DFT results

We ran r²SCAN on Ga3Co4Sc in P4/mmm and found that its average spin moment per Co atom including induced moments is 0.61 μ_B. We ran r²SCAN on Ru2KCs3O8 in P-3m1 and found that its average spin moment per Ru atom including induced moments is 2 μ_B. When LaGdH2Cl4 in P-6m2 is calculated with r2SCAN+rVV10, the average spin moment per Gd atom including induced moments is 7 μ_B. When Cu3MnSe4O12 in P-1 is calculated with r2SCAN+U, the average spin moment per Mn atom including induced moments is 5 μ_B.